Computed values

- GeSiCl4 [Amm2]: evGW0 computed electronic band gap 3.99 eV
- BiCsSe2 [P2_1/c]: r²SCAN+rVV10 computed electronic band gap 1.43 eV
- ScAu3Cl6 [P-31c]: r²SCAN+rVV10 E_f -1.15 eV atom⁻¹
- Li2BC [P-6m2]: DFT-r2SCAN net magnetic moment μ 0.00 Bohr magnetons per atom